According to r²SCAN+rVV10, Y6Ge2SiTe3 [C2/m] has a K0 of 66 GPa.
According to DFT-r2SCAN, Y4Ag3Al [P4/mmm] has an average volume of yttrium atoms by Bader partitioning of 17.3 Å^3, an average volume of silver atoms by Bader partitioning of 30.2 Å^3 and an average volume of aluminum atoms by Bader partitioning of 30.4 Å^3.
At the r²SCAN+rVV10 level, CePuAs2 [P4/mmm] shows a ħω_p of 1.25 eV, a Fermi velocity vF (rms) of 1.36 ×10⁵ m/s, a product of resistivity and mean free path of 76.7 ×10⁻¹⁶ Ω m², a ħω_p,min of 1.19 eV, a largest intraband plasma frequency of 1.36 eV and a ρλ along the most favorable axis of 74.4 ×10⁻¹⁶ Ω m².
According to DFT-r2SCAN, RhPd2Zn5 [I4/mmm] has a bare Drude plasma energy of 5.56 eV, a lowest plasmon frequency of 13.69 eV, a quasi-static Q_LSPR (−ε1/ε2) at 633 nm of 0.64, a solar-weighted absorptance of an optically thick sample of 36 %, a luminous transmittance T_lum for a 10 nm thin film of 35 % and a bandwidth of hyperbolic dispersion of 0.00 eV.
At the DFT-r2SCAN level, Y3RuIn [Fmmm] shows a 44 component of the elastic stiffness tensor in Voigt notation of 25.9 GPa, a 55 component of the elastic stiffness tensor in Voigt notation of 22.0 GPa and a 66 component of the elastic stiffness tensor in Voigt notation of 4.9 GPa.
At the r²SCAN+rVV10 shifted to the HSE06 gap level, Rb2KCdCl5 [Immm] shows a refractive index na at 589 nm of 1.65, a b-axis refractive index at 589 nm of 1.63 and a c-axis refractive index at 589 nm of 1.65.
According to DFT-r2SCAN, Pd3GaAs [Pmc21] has a shortest Pd–As distance of 2.45 Å and a shortest Pd–Ga distance of 2.50 Å.
According to DFT-r2SCAN, Mg4BiSbN [Cmcm] has a volume of 19.8 Å³/atom.